{"formula": "Fr2KSb", "sg": "F-43m, cubic", "xc": "r2SCAN+rVV10", "volume per atom [Å³/atom]": 45.8}
{"formula": "AcCoNi4", "sg": "P-6m2, hexagonal", "xc": "DFT-PBEsol", "volume per atom [Å³/atom]": 14.2}
{"formula": "Ba5C2F2", "sg": "C2/m, monoclinic", "xc": "DFT (r2SCAN)", "volume per atom [Å³/atom]": 28.2}
{"formula": "SrAu4S3", "sg": "I4/m, tetragonal", "xc": "DFT (r2SCAN)", "volume per atom [Å³/atom]": 27.0}
{"formula": "IrAsS3", "sg": "Pnma, orthorhombic", "xc": "r2SCAN+rVV10", "volume per atom [Å³/atom]": 18.5}
{"formula": "Ti3CrC4", "sg": "Cmmm, orthorhombic", "xc": "DFT (r2SCAN)", "volume per atom [Å³/atom]": 9.8}
{"formula": "Ge5Se4S", "sg": "Pnma, orthorhombic", "xc": "r2SCAN+rVV10", "volume per atom [Å³/atom]": 22.9}
{"formula": "Cs3NiO2", "sg": "P42/mnm", "xc": "DFT (r2SCAN)", "volume per atom [Å³/atom]": 27.8}